Calculated properties

With r²SCAN, we obtain for Ti4CP2N in P-3m1 a formation energy of -1.4 eV/atom.